Simulation summary

a Pca2_1 Hf0.5Zr0.5O2(001) ferroelectric capacitor with RuAl(110) top and bottom electrodes in short circuit (8 cation planes thick, ordered alloy, CsCl-type RuAl strained to fit the film, abrupt single-domain model, polarization counted from cubic fluorite, with 1/2 N added for each outermost cation at its top interface, polarized toward the top interface) was studied in LDA on r²SCAN+rVV10 geometries (remark: not checked against measurements; includes any change in the interface's reconstruction), where its nitridation energy of the stoichiometric interface (relative to N2 at 0 K, uncorrected) equals -1.75 eV per N added.